Calculated properties

## bare W(110), reaction Hf(OtBu)4 → C16H35HfO4* + H* (by C-H scission; Hf(OtBu)4 = tetrakis(tert-butoxo)hafnium) at a full inhibitor layer of butanethiol (bound by BuSH → C4H9* + S* + ½ H2; 2.7 per nm²), 1.48 nm² cell
optB88-vdW//r2SCAN+rVV10 results
remark: not checked against measurements; the inhibitors move aside, over an unknown barrier
reaction energy (from the separated reactants to the adsorbed products): -0.51 eV

## PH* dissociation to H* and P* on the Ni/Si-terminated NiSi(111) surface
rev-vdW-DF2 results
remark: not checked against measurements
reaction energy (each species adsorbed separately): -0.83 eV

## elementary step CH₃CHCH₂* + * → CH₃CCH₂* + H* on RuAl(100) with Al termination
optB88-vdW//rev-vdW-DF2 results
remark: not checked against measurements
reaction energy (each species adsorbed separately): 0.41 eV

## reaction Hf(N(CH3)2)2N* → Hf(N(CH3)2)N* + N(CH3)2* on Hf/N-terminated HfN(100)
r2SCAN+rVV10//rev-vdW-DF2 results
remark: this method puts whole depositions too far uphill; the program warned about an electronic state
reaction energy (each species adsorbed separately): 1.05 eV